Simulation summary

Within rev-vdW-DF2, Ru(CO)/RuAl(110) with mixed Al/Ru termination (remark: some starts fell apart, so it may be short-lived) is found to have a d(Ru_ads–Al_surf), shortest of 2.44 Å, a shortest adsorbate-surface Ru-Ru bond length of 2.54 Å, a d(C_ads–Ru_surf), shortest of 2.02 Å, a d(C_ads–Al_surf), shortest of 2.30 Å, a d(O_ads–Ru_surf), shortest of 2.28 Å and a length of the Ru–C bond in the adsorbed state of 1.98 Å.
the entrance-channel complex of the protolysis WBr5(g) + (CH3)3CNH2(g) → W((CH3)3CNH)Br4(g) + HBr(g) (doublet) was studied in ωB97X-D3(BJ), where its relative entropy at 298 K and 1 bar (vs. separated reactants) equals -195.8 J/(mol K), its sum of Hirshfeld atomic charges Σq over the fragment from reactant 1 equals -0.21 e and its α minus β electron population on the first reactant's atoms equals 0.98.
Within DFT (PBEsol), an isolated Ru atom adsorbed at the B-type ledge of Mg(0001) (triangular microfacet geometry) (remark: the adatom is metastable, as it's lower once it enters or rearranges the surface; functionals disagree on its spin) is found to have an energy at the lower step edge relative to the terrace of -1.502 eV.
an orthorhombic (Pca2_1) ZrO2(001) ferroelectric capacitor with Ti-terminated TiN(111) electrodes at zero bias (8 cation planes thick, rock-salt TiN strained to fit the film, abrupt single-domain model, polarization counted from cubic fluorite, with 1/2 O added and 1/2 H added for each outermost cation at its top interface) was studied in PBEsol on r²SCAN+rVV10 geometries (remark: not checked against measurements; a band edge is near the Fermi level in r2SCAN+rVV10, so carriers may spill into the film; electrons in the film probably pin an interface's barrier; such voltages were far off in lab checks, mostly with the wrong sign), where its internal bias voltage at zero displacement field (top minus bottom electron barrier height) equals 0.19 V.
the gas-phase protolysis Ir(Me-amd)(CO)2 + HCl → IrCl(CO)2 + HMe-amd (HMe-amd: N,N'-dimethylacetamidine, Me-amd: N,N'-dimethylacetamidinate) was studied in PW6B95-D3(BJ)//ωB97X-D3(BJ) (remark: the same calculation in ωB97M-V missed its lab check on activation energies; the saddle lies below the separated products), where its enthalpic barrier at 298 K from infinitely separated reactants along the singlet reaction path equals 3.0 kJ/mol.
Within PBEsol ΔSCF on r²SCAN+rVV10 geometries, an F atom (in F2S; bonded to S; one of 2 alike) of reacted SF4 (split into F2S (on Ge) and 2 × F (on Ge)) on bare Ge(100) in the p(2×2) buckled-dimer reconstruction (coverage 0.78 per nm²) (remark: not checked against measurements; other products may be lower; less sure, as electrons probably drifted into a level that the hole pulls down) is found to have a core-level F 1s binding-energy shift relative to F bonded to S in gaseous SF4, a mean over 4 such atoms of -3.11 eV.
Substitutional niobium on the germanium site (Nb_Ge) in ordered GeSe0.25S0.75 [#2] (an ordered alloy, on the 2i site with 3 S neighbours at a mean 2.44 Å, with the pure elements as reservoirs) was studied in rev-vdW-DF2 with HSE06 band edges (remark: not checked against measurements), where its defect formation energy with EF halfway between the VBM and CBM equals 0.57 eV and its energetically most favorable charge state, Fermi level halfway between VBM and CBM equals 0.00 e.
a ligand-exchange intermediate for IrCl3(g) + SiH(CH3)3(g) → IrHCl2(g) + SiCl(CH3)3(g) (triplet, whose only reacting bonds are the old Ir-Cl and the new Ir-H) was studied in PBE0-D3(BJ)//ωB97X-D3(BJ) (remark: not checked against measurements; strong spin-orbit coupling is left out), where its relative enthalpy ΔH at 298 K (isolated reactants taken as zero) equals -142.4 kJ/mol.